First-principles data

r2SCAN molecular dynamics gives the recoil ejection of N from the surface of initially bare Cu(110), then modified (added N: 2.8 per nm²) (kick along the outward normal to the N atom, which has 4 N-Cu bonds to the surface and lies 0.02 Å below the highest atom, 0.72 nm² cell at 0 K, one trajectory after a recoil of 5.247 eV) a force pulling the N atom back toward the surface at 110.26 fs of 0.14 eV/Å.